| Compound | Space group | Functional | Enthalpy of formation [eV/atom] |
|---|---|---|---|
| BaCdPb | P63/mmc, no. 194 | GGA-PBEsol | -0.47 |
| Y4As3Sb | Cmmm, no. 65 | r²SCAN | -1.71 |